| formula | system | method | CQ(⁷⁵As) [MHz] | Voronoi spin population of the atom [electrons] |
|---|---|---|---|---|
| gallium arsenide (GaAs) | substitutional vanadium impurity at the Ga site, charge -1, spin 3/2, about C3v symmetry, nucleus: As with 3 Ga at 2.42 to 2.44 Å and 1 V at 2.51 Å, 2.51 Å from the atom with the most spin, mean of 3 alike | DD-PBE0 on HSE06 geometries | -92.7 | -0.004 |